{"formula": "an isolated pair of neutral Pd and Pt atoms", "case": "lowest electronic state found, relative to the separate atoms", "xc": "scalar-relativistic PBE0", "remark": "not checked against measurements", "interatomic potential energy U(r) at r = 0.9 Å [eV]": 431.2, "interatomic potential energy U(r) at r = 1 Å [eV]": 263.7}